Simulation summary

With r2SCAN+SOC, we obtain for YFrS₂ in R-3m a VB spin splitting of 0.00 meV, a valence-band linear Rashba/Dresselhaus spin-splitting coefficient of 0.00 eV Å, a SOC-induced conduction-band spin splitting of 0.00 meV and a spin-splitting parameter α of the conduction band of 0.00 eV Å.
With r2SCAN+SOC, we obtain for NiFeZr₂Sb₂ in I-42d a VB spin splitting of 0.00 meV, a valence-band linear Rashba/Dresselhaus spin-splitting coefficient of 0.05 eV Å and a SOC-induced conduction-band spin splitting of 0.00 meV.
With r2SCAN+SOC, we obtain for Cs2Zr(IO3)6 in R-3 a VB spin splitting of 0.00 meV, a valence-band linear Rashba/Dresselhaus spin-splitting coefficient of 0.00 eV Å, a SOC-induced conduction-band spin splitting of 0.00 meV and a spin-splitting parameter α of the conduction band of 0.00 eV Å.
Calculations on Y₂Ba₃O₅Cl₂ in I4/mmm with r2SCAN+SOC yield a VB spin splitting of 0.00 meV, a valence-band linear Rashba/Dresselhaus spin-splitting coefficient of 0.00 eV Å, a SOC-induced conduction-band spin splitting of 0.00 meV and a spin-splitting parameter α of the conduction band of 0.00 eV Å.